compound, space group, system, theory, remark, substitution energy [eV]
orthorhombic ZnHgSSe, Pmm2, "iodine at the selenium position (I_{Se}), site fraction 1/8", PBEsol, -, 0.7
GeSb2Se2Te2, -, "As substituting for Te (site 1 of 2) in a sheet, 1 in 8", SevenNet-0 (machine-learned potential), doubtful: it includes the strain energy of another functional's geometry, 0.5
trigonal Mo₃WSe₂Te₆, P3m1, "bismuth at the molybdenum position (Bi_{Mo}) (site 1 of 3), site fraction 1/9", rVV10, -, 2.8
zinc-blende CdSe, F-43m, "As substituting for Se, 1 in 16", PET-OMat-S+D3(BJ) (machine-learned potential), -, 1.8
trigonal Al₄Ga₂PAs₅, P3m1, "germanium at the arsenic position (Ge_{As}) (site 5 of 5), site fraction 1/15", PBE, doubtful: it includes the strain energy of another functional's geometry, 1.9
1T-TiS₂, -, "vanadium at the titanium position, (0001)-oriented, in-plane biaxial strain of +1%, 1 of 9 sites doped", rev-vdW-DF2, -, 1.6
monoclinic Ga₅InP₃As₃, Pm, "sulfur at the phosphorus position (S_{P}) (next to 3 Ga and 1 In), site fraction 1/6", PBEsol, -, 0.2
tetragonal Zr₃Si₅C₈, P4̄, "aluminum at the silicon position (Al_{Si}) (site 4 of 4), site fraction 1/10", LDA, -, 0.2
trigonal MoWSe₃Te, P3m1, "tantalum at the tungsten position (Ta_{W}), site fraction 1/4", rev-vdW-DF2, -, -0.6
trigonal ZrHf₂C₃, P3̄m1, "chlorine at the carbon position (Cl_{C}) (next to 3 Hf and 3 Zr), site fraction 1/12", PET-MAD-S 1.6 (machine-learned potential), -, 0.0
HfZr3CN3, R3m, "O substituting for N (site 2 of 3), 1 in 12", r2SCAN, -, -1.7
orthorhombic Si₄C₃Ge, Amm2, "phosphorus at the germanium position (P_{Ge}), site fraction 1/4", r2SCAN, -, -1.7
trigonal Sn₃TiS₄Se₄, P3m1, "antimony at the tin position (Sb_{Sn}) (next to 6 Se), site fraction 1/9", r2SCAN, doubtful: it includes the strain energy of another functional's geometry, 0.9
ScAlO3, R32, "Pb substituting for Al, 1 in 8", PET-OMat-S (machine-learned potential), -, 6.5
monoclinic AlGa₃O₆, Cm, "silicon at the gallium position (Si_{Ga}) (site 3 of 3), site fraction 1/9", PBEsol, -, -0.6
In3Ga2AlP6, P1, "Hg substituting for In (site 1 of 2), 1 in 9", RPBE+D3, doubtful: it includes the strain energy of another functional's geometry, 1.6
trigonal Mg₃O₂Se, P3̄m1, "phosphorus at the oxygen position (P_{O}), site fraction 1/8", SevenNet-0 (machine-learned potential), -, 5.2
GeSi7, R3, "Bi substituting for Ge, 1 in 4", PBE, -, 1.1
Zr3CN, R3c, "S substituting for N, 1 in 6", r2SCAN, doubtful: it includes the strain energy of another functional's geometry, 0.8
trigonal Te, P3121, "I substituting for Te, under +1.2% of biaxial strain in the (0001) plane, 1 in 27", PET-OMat-S (machine-learned potential), doubtful: it includes the strain energy of another functional's geometry, 0.1
monoclinic GeSi₅N₈, Pm, "sulfur at the nitrogen position (S_{N}) (site 6 of 8), site fraction 1/24", MACE-MPA-0 (machine-learned potential), -, 2.8
wurtzite CdTe, P6₃mc, "indium at the cadmium position (In_{Cd}), site fraction 1/18", PBE, doubtful, 0.7
rhombohedral Al₅P₄As, R3m, "sulfur at the phosphorus position (S_{P}) (site 1 of 4), site fraction 1/12", LDA, doubtful, 0.1
tetragonal Zr₃N₄, I4₁/amd, "silicon at the nitrogen position (Si_{N}), site fraction 1/16", PBE, doubtful, 4.3